Simulation summary

Cu6MgAl in Fm-3m was studied in r2SCAN meta-GGA (remark: without LO-TO splitting), where its highest optical phonon frequency at Γ equals 332 cm-1.
Within DFT (PBEsol), Cd₄Zn₃S₇ in R3m (remark: doubtful) is found to have an ε(0) of 9.7.
RbLiCl₂ in P4/nmm (uniaxial strain ∥ [001]: +2.4%) was studied in r2SCAN+D3(BJ), where its ε(0) equals 6.6.
Within r2SCAN meta-GGA, BeAg₂SnTe₄ in I4̄2m is found to have a lowest zone-centre optic mode frequency (negative when imaginary) of 37.99 cm-1.